Computed values

Formula & Space group & Case & Method & Remark & Result \\
\hline
Si & Fd-3m & Al on Si's site at the Lomer edge dislocation, Burgers vector 1/2⟨110⟩, line along ⟨110⟩, glide plane (001), core structure: 5/7 ring, one defect per 15.4 Å of line & r2SCAN & this method missed its lab check; the crystal between the cell's cores is strongly sheared & binding energy to the dislocation (positive if they attract, charge -1) 0.99 eV \\
GaAs & F-43m & Cr on Ga's site at the As core of the 90° Shockley partial, Burgers vector 1/6⟨112⟩, line along ⟨110⟩, glide plane (111), core structure: glide set, with the double-period reconstruction, one defect per 16.0 Å of line & dielectric-dependent r²SCAN hybrid on r²SCAN geometries & the same calculation in r2SCAN missed its lab check in Si; includes the potential of a charged line, which depends on the cell & binding energy to the dislocation (positive if they attract, charge -1) 1.29 eV \\
GaN & P63mc & N vacancy at the threading edge (a-type) dislocation, Burgers vector 1/3⟨11-20⟩, line along [0001], glide plane (1-100), core structure: 5/7 ring, one defect per 10.4 Å of line & r2SCAN & this method missed its lab check in Si & binding energy to the dislocation (positive if they attract, Fermi level 1.14 eV above the valence band) 2.68 eV; binding energy to the dislocation (positive if they attract, Fermi level 1.99 eV above the valence band) 3.80 eV \\
cubic SiC & F4̄3m & P replacing Si at a full screw dislocation, Burgers vector 1/2⟨110⟩, line along ⟨110⟩, core structure: glide set, reconstructed with a double period, one defect per 12.3 Å of line & dielectric-dependent r²SCAN hybrid on r²SCAN geometries & the same calculation in r2SCAN missed its lab check in Si & binding energy to the dislocation (positive if they attract, charge +1) 0.55 eV \\